When two-step thermal ALD of Ir on the Ir(111) substrate (A: Ir(Me-amd)(CO)₂, B: O₂) (doses: 10 Pa for 2 s then 100 Pa for 10 s, with 5 s purges, Me-amd: N,N'-dimethylacetamidinate) is calculated with a mean-field microkinetic model on r²SCAN+rVV10//rev-vdW-DF2 (worse than guessing on published processes) (remark: this model missed its lab check; the model has no sink for the precursor's carbon, so any that stays limits growth; self-limited growth, with solid C favoured), the net Ir growth per cycle (200 °C) is 2.2 atoms/nm².

When thermal ALD of IrSi on Si-terminated IrSi(011) (axes b < a < c) from Ir(EtCp)(cod), then SiH2Cl2 (doses: 10 Pa for 2 s then 100 Pa for 10 s, with 5 s purges, cod: 1,5-cyclooctadiene) is calculated with a mean-field microkinetic model on rev-vdW-DF2 (worse than guessing on published processes) (remark: this model missed its lab check; growth from the precursor alone may be false; the model has no sink for the precursor's carbon, so any that stays limits growth; some by-products' volatility is assumed; no growth of IrSi; that may be false, as this functional puts deposition too far uphill), the net Ir growth per cycle (100 °C) is 0.00 atoms/nm² and the net Si growth per cycle (100 °C) is 0.00 atoms/nm².